According to rVV10, oxygen-site sulfur (S_O) (next to 1 Se and 2 V) in H2VSeO5 [P-1] (1 in every 20 substituted) has a substitutional energy of 2.80 eV.
According to MACE-MPA-0 (machine-learned potential), antimony-site tin (SnSb) (site 4 of 7) in Al3In5PSb7 [Pm] (1 in every 14 substituted) has a substitutional energy of 0.51 eV.
At the HSE06 level, scandium-site tin (SnSc) in InScN2 [Pmc21] (1 in every 8 substituted) shows a substitutional energy of 4.86 eV.
At the r2SCAN level, H substituting for O (1-fold site) in Sn3PO4F3 [P1] (1 in 12) shows a substitutional energy of 5.24 eV.
According to PBEsol, Be substituting for In in delafossite CuInO2 [R-3m] (1 in 7) has a substitutional energy of -0.15 eV.
According to r2SCAN, barium-site yttrium (YBa) in AlInPd2Ba [Cmme] (1 in every 6 substituted) has a substitutional energy of -0.36 eV.
At the rev-vdW-DF2 level, Lu substituting for In in hexagonal InGaO3 [P63/mmc] (1 in 6) (remark: doubtful: it includes the strain energy of another functional's geometry) shows a substitutional energy of -5.03 eV.
At the OFR2 level, indium-site hafnium (HfIn) (site 1 of 2) in InSb-IV [Cmcm] (1 in every 12 substituted) (remark: doubtful: it includes the strain energy of another functional's geometry) shows a substitutional energy of -0.02 eV.
According to HSE06+D3(BJ), As substituting for P in Zr5P2S4 [R-3m] (1 in 6) (remark: doubtful: it includes the strain energy of another functional's geometry) has a substitutional energy of 0.80 eV.
According to PET-OMat-S (machine-learned potential), lead-site indium (InPb) (6-fold site) in Pb2STe [Pmc21] (1 in every 16 substituted) has a substitutional energy of 0.43 eV.
At the PBEsol level, indium-site germanium (GeIn) in InCu4Au [F-43m] (1 in every 4 substituted) shows a substitutional energy of 0.68 eV.
According to r2SCAN+SOC, Ag substituting for Pt in Hf6PtGe2 [P31m] (1 in 6) (remark: doubtful: it includes the strain energy of another functional's geometry) has a substitutional energy of 2.90 eV.
According to MACE-MPA-0 (machine-learned potential), silicon-site magnesium (MgSi) (site 3 of 4) in SiGe [R3] (1 in every 24 substituted) has a substitutional energy of 0.85 eV.
According to SevenNet-l3i5 (machine-learned potential), Nb substituting for Ta in Ta3Cu [Pm-3n] (1 in 24) has a substitutional energy of -0.08 eV.
At the r2SCAN level, Zn substituting for W in delta-WN [P-6m2] (1 in 18) shows a substitutional energy of -1.03 eV.
At the HSE06 level, Ag substituting for In (next to 4 Au and 2 Ni) in NiAu5In4 [P-1] (1 in 12) (remark: doubtful) shows a substitutional energy of 0.93 eV.
According to r2SCAN, molybdenum-site vanadium in double perovskite MoCoBa2O6 (1 in every 4 substituted) (remark: doubtful: the reference from which the result counts may be unsound) has a substitutional energy of -0.36 eV.
At the r2SCAN+D4 level, Se substituting for As (next to 4 In) in In7GaP4As4 [Pmm2] (1 in 8) (remark: doubtful) shows a substitutional energy of -0.03 eV.
At the PBEsol level, O substituting for N (site 4 of 4) in Ti5Ta3N4 [P4mm] (1 in 16) shows a substitutional energy of -1.11 eV.
At the r2SCAN level, copper-site zinc (ZnCu) in Cu2LaSb2S2O4 [Fmmm] (1 in every 6 substituted) (remark: doubtful: it includes the strain energy of another functional's geometry) shows a substitutional energy of -1.03 eV.
At the r2SCAN+D3(BJ) level, oxygen-site fluorine (FO) (site 1 of 3) in CdO [R3m] (1 in every 12 substituted) shows a substitutional energy of -1.21 eV.
At the MACE-MPA-0 (machine-learned potential) level, phosphorus-site tellurium (TeP) (site 1 of 3) in RhIr3Ca2P4 [C222] (1 in every 12 substituted) shows a substitutional energy of 2.16 eV.
At the PBEsol level, boron-site germanium (GeB) in AlGaBN3 [P21] (1 in every 6 substituted) (remark: doubtful: the cell isn't fully relaxed) shows a substitutional energy of 4.65 eV.
According to r2SCAN, indium-site thallium (TlIn) in BiInTe2 [R3m] (1 in every 7 substituted) has a substitutional energy of -0.34 eV.
At the HSE06 level, Sr substituting for Nb (6-fold site) in Nb3Si2 [P4/mbm] (1 in 18) shows a substitutional energy of 3.62 eV.
According to HSE06, indium-site mercury (HgIn) (next to 1 As and 3 P) in GaIn2P2As [Cm] (1 in every 12 substituted) (remark: doubtful: it includes the strain energy of another functional's geometry) has a substitutional energy of 1.77 eV.
At the r2SCAN level, tellurium-site arsenic (AsTe) (site 4 of 4) in a sheet of TiZrSe2Te2 (1 in every 12 substituted) shows a substitutional energy of 0.95 eV.
According to MACE-MPA-0 (machine-learned potential), plutonium-site tungsten (WPu) in Pt2Pu [Fd-3m] (1 in every 8 substituted) has a substitutional energy of 3.87 eV.
At the PBEsol level, germanium-site indium (InGe) (site 4 of 8) in SnGe8C [Cm] (1 in every 24 substituted) shows a substitutional energy of 0.67 eV.
At the MACE-MPA-0 (machine-learned potential) level, nickel-site silver (AgNi) (11-fold site) in Ni5Si2 [P2/m] (1 in every 20 substituted) shows a substitutional energy of 1.44 eV.
According to LDA, antimony-site gallium (GaSb) (11-fold site) in Li2Sb [P-62c] (1 in every 12 substituted) (remark: doubtful: it includes the strain energy of another functional's geometry) has a substitutional energy of 1.87 eV.
At the SevenNet-0+D3(BJ) (machine-learned potential) level, oxygen-site nitrogen (NO) (3-fold site) in MgSrS2O8 [R-3] (1 in every 24 substituted) shows a substitutional energy of 4.64 eV.